SnSi₃C₂Ge₂ [Pm, No. 6], In atom occupying a Sn lattice site (site 1 of 2), 1/4 substitution
functional: r²SCAN
length of lattice vector a: 6.295 angstrom
b lattice parameter: 3.570 angstrom
unit cell dimension c: 12.07 angstrom
average bond length at the dopant site (3 nearest neighbors): 2.246 angstrom
volume change per atom: -0.047 %

InSn3Te4 [P4/mmm]
functional: r²SCAN
length of lattice vector a: 4.472 angstrom
unit cell dimension c: 12.74 angstrom